First-principles data

r2SCAN meta-GGA predicts that the (112) face of Cu2Ga3Hf2 [Cmcm] has a non-dissociative H2O adsorption energy with the r2SCAN functional of -1.12 eV.

r2SCAN meta-GGA predicts that the (112) face of B2CoTa2 [Immm] has a non-dissociative H2O adsorption energy with the r2SCAN functional of -1.02 eV.

r2SCAN meta-GGA gives the (0001) face of CHf2Sn2 [P-3m1] a non-dissociative H2O adsorption energy with the r2SCAN functional of -0.10 eV.

r2SCAN meta-GGA predicts that the (010) surface of MnRu6Al5 [Cmmm] has a non-dissociative H2O adsorption energy with the r2SCAN functional of -0.51 eV.

r2SCAN meta-GGA predicts that the (100) surface of Nd3Pd5Sn5 [C2/m] has a non-dissociative H2O adsorption energy with the r2SCAN functional of -0.86 eV.

r2SCAN meta-GGA predicts that the (10-14) surface of ZrCo3Ga2 [P-3m1] has a non-dissociative H2O adsorption energy with the r2SCAN functional of -0.96 eV.

r2SCAN meta-GGA predicts that the (116) face of Ga2Hf [I4_1/amd] has a non-dissociative H2O adsorption energy with the r2SCAN functional of -0.95 eV.

r2SCAN meta-GGA gives the (010) face of GeTa3Te6 [Pnma] a non-dissociative H2O adsorption energy with the r2SCAN functional of -0.10 eV.

r2SCAN meta-GGA predicts that the (011) surface of NiAl3 [Pnma] has a non-dissociative H2O adsorption energy with the r2SCAN functional of -0.72 eV.

r2SCAN meta-GGA gives the (001) face of Mo2Nb2Ta [I4/mmm] a non-dissociative H2O adsorption energy with the r2SCAN functional of -0.73 eV.

r2SCAN meta-GGA gives the (0001) face of Cu2GaSc3 [P-3m1] a non-dissociative H2O adsorption energy with the r2SCAN functional of -0.93 eV.

r2SCAN meta-GGA gives the (112) face of B4Nb2Ta [Immm] a non-dissociative H2O adsorption energy with the r2SCAN functional of -0.95 eV.